Simulation summary

At the GAM level, InGa3AlSb5 (indium gallium aluminum antimonide) (space group R3m) ((0001) biaxial strain, ε_∥ = +2%, ε_⊥ = 0) (remark: without LO-TO splitting) shows a highest optical phonon frequency at Γ of 284 cm^-1.
According to MACE-MPA-0 (machine-learned potential), Sc3O4Br (space group P4/mmm) (remark: without LO-TO splitting) has a highest optical phonon frequency at Γ of 578 cm^-1.
According to MACE-MPA-0 (machine-learned potential), Na2Li2ZrO4 (sodium lithium zirconium oxide) (space group C2/m) (remark: without LO-TO splitting) has a highest optical phonon frequency at Γ of 574 cm^-1.
At the DFT (r2SCAN) level, intermetallic Hf2MoAu (space group P4/mmm) (remark: without LO-TO splitting) shows a highest optical phonon frequency at Γ of 201 cm^-1.
At the DFT (r2SCAN) level, Al2Cu2S2TeSe (space group P1) (remark: without LO-TO splitting) shows a highest optical phonon frequency at Γ of 420 cm^-1.
According to hybrid DFT (HSE06), intermetallic BaIn2Ga2 (space group I4/mmm) (+1.2% (110) biaxial strain) (remark: without LO-TO splitting) has a highest optical phonon frequency at Γ of 201 cm^-1.
According to DFT (LDA), intermetallic TiCd2Sn (space group P4/mmm) (remark: without LO-TO splitting) has a highest optical phonon frequency at Γ of 229 cm^-1.
At the PET-OMat-S (machine-learned potential) level, AlGa2InN2As2 (space group Pm) (under an applied pressure of 4 GPa) (remark: without LO-TO splitting) shows a highest optical phonon frequency at Γ of 565 cm^-1.
According to PET-OMat-S (machine-learned potential), Cs2VI3F (space group Immm) (+1% uniaxial strain along [010]) (remark: without LO-TO splitting) has a highest optical phonon frequency at Γ of 277 cm^-1.
According to DFT-PBEsol, LaOsSi3 (lanthanum osmium silicide) (space group I4mm) ((001) biaxial strain, ε_∥ = -3%, ε_⊥ = 0) (remark: without LO-TO splitting) has a highest optical phonon frequency at Γ of 433 cm^-1.
At the DFT (r2SCAN) level, α-YSF (remark: without LO-TO splitting) shows a highest optical phonon frequency at Γ of 367 cm^-1.
According to DFT (r2SCAN), Sr3SSe2 (space group P-3m1) (remark: without LO-TO splitting) has a highest optical phonon frequency at Γ of 235 cm^-1.
According to DFT-PBEsol, NaInRuH6 (sodium indium ruthenium hydride) (space group P312) (remark: without LO-TO splitting) has a highest optical phonon frequency at Γ of 1976 cm^-1.
According to DFT-PBEsol, LaPdIn2Si (lanthanum palladium indium silicide) (space group Imm2) (remark: without LO-TO splitting) has a highest optical phonon frequency at Γ of 327 cm^-1.
At the SG4 level, Ga2Al3As5 (space group R3m) (remark: without LO-TO splitting) shows a highest optical phonon frequency at Γ of 378 cm^-1.
At the DFT (r2SCAN) level, Zn2Mg2STe3 (space group Pmm2) (remark: without LO-TO splitting) shows a highest optical phonon frequency at Γ of 339 cm^-1.